Simulation summary

ScGe2SbSeS4 [Cm]
functional: MACE-MPA-0 (machine-learned potential)
formation energy from the elements: -0.63 eV/atom

SrSF6 [C2/m]
functional: HSE06
formation energy from the elements: -2.29 eV/atom

ZnIn2SnO6 [R-3]
functional: r2SCAN
formation energy from the elements: -1.71 eV/atom

ZrAuZn [I4mm]
functional: PBEsol
formation energy from the elements: -0.40 eV/atom

LaAg3Au [Imm2]
functional: mBEEF
formation energy from the elements: -0.37 eV/atom

AuGaSSe [R3m]
functional: r2SCAN+D3(BJ)
formation energy from the elements: -0.14 eV/atom

Zr2MoAu [P4/mmm]
functional: PBEsol
formation energy from the elements: -0.36 eV/atom

BaRhCoSb2 [I-4m2]
functional: LDA
remark: doubtful: it includes the strain energy of another functional's geometry
formation energy from the elements: -0.49 eV/atom

BeGeSb2 [I-42d]
functional: optPBE-vdW
formation energy from the elements: 0.03 eV/atom

La3NbO7 [Cmcm]
functional: SevenNet-l3i5 (machine-learned potential)
formation energy from the elements: -3.28 eV/atom

Ba2AuAs [R-3m]
functional: PBEsol
formation energy from the elements: -0.84 eV/atom

Cs2Cd2OSe2 [C2/m]
functional: HSE06
formation energy from the elements: -1.10 eV/atom